First-principles data

| formula | symmetry | functional | result |
|---|---|---|---|
| La3Pt5 | C2/m | r2SCAN | nearest-neighbour Pt–Pt distance 2.63 Å; minimum La–Pt interatomic distance 3.00 Å |
| Ca5Cu2Ir2O12 | P1 | r2SCAN | minimum Ir–O interatomic distance 1.89 Å; minimum Cu–O interatomic distance 1.93 Å; minimum Ca–O interatomic distance 2.28 Å |